DFT results

r²SCAN predicts that magnesium substituting for indium (site 1 of 4) in tetragonal In9Y2Ca (space group P4/mmm, no. 123) (1-in-18 replacement) has a density of states within about 0.4 eV of the Fermi energy of 0.401 states/eV per atom. vdW-DF predicts that copper substituting for titanium in A15 AuTi3 (1-in-24 replacement) has a density of states within about 0.4 eV of the Fermi energy of 1.126 states/eV per atom.